Simulation summary

a shorted capacitor of wurtzite AlN (0001) between Ru(0001) electrodes, 8 cation planes thick, hcp Ru strained to fit the film, abrupt single-domain model, with 1/3 N removed for each outermost cation at its top interface, at the bottom electrode
functional: PBEsol with a finer k-mesh on r2SCAN+rVV10 geometries
remark: the same calculation in r2SCAN+rVV10 missed its lab check; a band edge may be pinned at the Fermi level; includes any change in the interface's bonding
ΔΦB for electrons (P away from electrode − P toward electrode): -0.21 eV

SiCH3 on Si-terminated TaSi2(10-12) with 11.8 preadsorbed Si atoms per nm², surface cell area 1.53 nm²
functional: rev-vdW-DF2
remark: the surface itself rearranges
q_ads (Bader): 0.20 e
ΔΦ_ads: -0.40 eV
ω_max of the adsorbate (harmonic): 3026 cm-1

OH⁻/N(CH3)4⁺ etching of the Ge-H bond of the Ge(SiH3)3-H cluster (model for SiGe) in water, 1 M pre-complexed etchant, +3 explicit H2O, direct reaction, no adduct formed
functional: ωB97M-V/SMD//B3LYP-D4
remark: this method missed its lab check
ΔEel(separated reactants → reactant complex): -30.8 kJ/mol
electronic energy of intermediate IM (target bond cleaved, entering group bonded to the central atom) measured from the separated-reactant limit: 60.4 kJ/mol
ΔE(TS2, H transfer) relative to separated reactants: 63.6 kJ/mol
Eel(product complex) − Eel(separated reactants): -9.1 kJ/mol

amorphous In-Ga-Zn oxide (In:Ga:Zn = 2:1:2), Zn atom (bonded to 5 O; 3.29 Å from the defect) at an O vacancy holding two H (charge +2; as one H on metal and a hydroxyl; the missing O was bonded to 3 In and 1 Zn; nearest metals Zn at 1.9 Å, In at 2.1 Å, In at 2.2 Å, Ga at 3.7 Å and In at 3.8 Å)
functional: r2SCAN meta-GGA
remark: not checked against measurements; a learned potential made the glass; without the cell's charged background, about 0.2 eV higher per unit of positive charge; with the core hole its sign may differ
initial-state zinc 1s core-electron binding energy minus its mean value in the film without defects: -0.18 eV
initial-state zinc 1s core-electron binding energy minus that of the same atom without the defect: 0.09 eV